According to r2SCAN with HSE06 band edges, a W atom occupying a Ta lattice site in TaMgLaSrO₆ (Pc) (in the growth that favours it most) has a formation energy ΔEf with the Fermi level at the center of the bandgap of -0.64 eV.

At the r2SCAN with HSE06 band edges level, a Cl atom occupying an O lattice site in β-TaLi₃O₄ (site 8f at 0.06 0.14 0.62, in the growth that favours it most) (remark: further charges may be stable) shows a formation energy ΔEf with the Fermi level at the center of the bandgap of 0.70 eV.

At the r2SCAN with HSE06 band edges level, an Al atom occupying a Hf lattice site in SnHfSi₂O₇ (C2) (in the growth that favours it most) shows a formation energy ΔEf with the Fermi level at the center of the bandgap of 0.16 eV.

According to r2SCAN with HSE06 band edges, Mn on Ga's site in Lu3Ga5O12 (Ia-3d) (site 24d at 0.38 0 0.25, in the growth that favours it most) has a formation energy ΔEf with the Fermi level at the center of the bandgap of 1.03 eV.

According to r2SCAN with HSE06 band edges, a Zn-on-Cd antisite in ZnCd₂O₃ (Imm2) (in the growth that favours it most) has a formation energy ΔEf with the Fermi level at the center of the bandgap of 0.00 eV.

According to r2SCAN with HSE06 band edges, a W atom occupying a Nb lattice site in R-Nb₂O₅ (in the growth that favours it most) (remark: further charges may be stable) has a formation energy ΔEf with the Fermi level at the center of the bandgap of -0.52 eV.

At the r2SCAN with HSE06 band edges level, a Sn-on-Hf antisite in SnHf₃O₈ (P2) (site 1c at 0.5 0.5 0, in the growth that favours it most) (remark: further charges may be stable) shows a formation energy ΔEf with the Fermi level at the center of the bandgap of -0.03 eV.

According to r2SCAN with HSE06 band edges, H vacancy in LiZn(CO3)(OH) (Pmn21) (in the growth that favours it most) has a formation energy ΔEf with the Fermi level at the center of the bandgap of 1.11 eV.

At the r2SCAN with HSE06 band edges level, an In-on-Bi antisite in InBi₃O₆ (R-3) (in the growth that favours it most) (remark: further charges may be stable) shows a formation energy ΔEf with the Fermi level at the center of the bandgap of 0.50 eV.

According to r2SCAN with HSE06 band edges, a substitutional Ga dopant in open-framework Si (Si24) (site 8f at 0 0.43 0.16, in the growth that favours it most) has a formation energy ΔEf with the Fermi level at the center of the bandgap of 0.45 eV.

At the r2SCAN with HSE06 band edges level, a Nb atom occupying a Ti lattice site in LiNbO3-type TiZnO₃ (in the growth that favours it most) (remark: further charges may be stable) shows a formation energy ΔEf with the Fermi level at the center of the bandgap of -0.92 eV.

According to r2SCAN with HSE06 band edges, a vanadium atom occupying a Te lattice site in SrBa₂TeO₆ (R-3) (in the growth that favours it most) (remark: further charges may be stable) has a formation energy ΔEf with the Fermi level at the center of the bandgap of 1.08 eV.

At the r2SCAN+rVV10 with HSE06 band edges level, an As-on-Te antisite in monoclinic As₂Te₃ (site 4i at 0.28 0 0.34, in the growth that favours it most) shows a formation energy ΔEf with the Fermi level at the center of the bandgap of 0.36 eV.

At the r2SCAN with HSE06 band edges level, an Al atom occupying a Zr lattice site in K₂ZrB₂O₆ (R-3m) (in the growth that favours it most) (remark: further charges may be stable) shows a formation energy ΔEf with the Fermi level at the center of the bandgap of 0.59 eV.

According to r2SCAN with HSE06 band edges, a vanadium atom occupying an Al lattice site in theta-Al₂O₃ (site 4i at 0.34 0 0.18, in the growth that favours it most) (remark: further charges may be stable) has a formation energy ΔEf with the Fermi level at the center of the bandgap of 0.33 eV.

At the r2SCAN with HSE06 band edges level, F on O's site in Sr4Nb2O9 (P63/m) (site 6h at 0.45 0.04 0.25, in the growth that favours it most) shows a formation energy ΔEf with the Fermi level at the center of the bandgap of -0.42 eV.

According to r2SCAN with HSE06 band edges, a Mn atom occupying a Zn lattice site in ZnGeAsP (Cc) (in the growth that favours it most) (remark: further charges may be stable) has a formation energy ΔEf with the Fermi level at the center of the bandgap of 0.43 eV.

At the r2SCAN with HSE06 band edges level, a Nb atom occupying a Hf lattice site in Hf₂CuLaN₄ (Cmcm) (in equilibrium with the phases into which the crystal would decompose) shows a formation energy ΔEf with the Fermi level at the center of the bandgap of 0.85 eV.

According to r2SCAN with HSE06 band edges, Al on Hf's site in Cs2HfF6 (P-3m1) (in the growth that favours it most) (remark: further charges may be stable) has a formation energy ΔEf with the Fermi level at the center of the bandgap of -0.90 eV.

According to r2SCAN with HSE06 band edges, a Ti-on-Hf antisite in ordered Hf₀.₅Ti₀.₅O₂ (P-1) (in the growth that favours it most) has a formation energy ΔEf with the Fermi level at the center of the bandgap of 0.44 eV.

According to r2SCAN with HSE06 band edges, Cl on O's site in SrLu2O4 (Pnma) (site 4c at 0.48 0.25 0.28, in the growth that favours it most) (remark: further charges may be stable) has a formation energy ΔEf with the Fermi level at the center of the bandgap of 0.83 eV.

At the r2SCAN with HSE06 band edges level, Cl on O's site in Ruddlesden-Popper Ba2SnO4 (I4/mmm) (site 4e at 0 0 0.16, in the growth that favours it most) (remark: further charges may be stable) shows a formation energy ΔEf with the Fermi level at the center of the bandgap of 0.99 eV.

At the r2SCAN with HSE06 band edges level, a W-on-La antisite in W₂LaRbO₈ (C2/m) (in the growth that favours it most) shows a formation energy ΔEf with the Fermi level at the center of the bandgap of 1.43 eV.

According to r2SCAN with HSE06 band edges, interstitial Ba in Ba2ZnO3 (C2/c) (in the growth that favours it most) (remark: further charges may be stable) has a formation energy ΔEf with the Fermi level at the center of the bandgap of 3.20 eV.

At the r2SCAN with HSE06 band edges level, a Gd atom occupying a Ho lattice site in Li₆HoB₃O₉ (P2₁/c) (in the growth that favours it most) shows a formation energy ΔEf with the Fermi level at the center of the bandgap of 0.10 eV.

At the r2SCAN with HSE06 band edges level, a vanadium atom occupying an In lattice site in In₂Ra₂O₅ (Ima2) (site 4b at 0.25 0.56 0.02, in the growth that favours it most) (remark: further charges may be stable) shows a formation energy ΔEf with the Fermi level at the center of the bandgap of -1.49 eV.

At the r2SCAN with HSE06 band edges level, an Al atom occupying a Ge lattice site in β-Ge₃N₄ (in equilibrium with the phases into which the crystal would decompose) (remark: further charges may be stable) shows a formation energy ΔEf with the Fermi level at the center of the bandgap of 0.69 eV.

At the r2SCAN+rVV10 with HSE06 band edges level, Gd on Cd's site in Cu2CdSiTe2Se2 (Fmm2) (in the growth that favours it most) shows a formation energy ΔEf with the Fermi level at the center of the bandgap of 1.52 eV.

At the r2SCAN with HSE06 band edges level, a Nb atom occupying a W lattice site in W₂Ag₃Na₃O₆F₆ (R-3) (in equilibrium with the phases into which the crystal would decompose) (remark: further charges may be stable) shows a formation energy ΔEf with the Fermi level at the center of the bandgap of 0.50 eV.

At the r2SCAN with HSE06 band edges level, a Sn atom occupying a Bi lattice site in bismite (Bi₂O₃) (site 4e at 0.02 0.18 0.36, in the growth that favours it most) shows a formation energy ΔEf with the Fermi level at the center of the bandgap of 0.98 eV.

According to r2SCAN with HSE06 band edges, a Li-on-Hf antisite in HfLi₂O₃ (C2/c) (in the growth that favours it most) has a formation energy ΔEf with the Fermi level at the center of the bandgap of -0.65 eV.

At the r2SCAN with HSE06 band edges level, a Na-on-Ta antisite in TaBa₃NaO₆ (R-3c) (in the growth that favours it most) shows a formation energy ΔEf with the Fermi level at the center of the bandgap of 0.13 eV.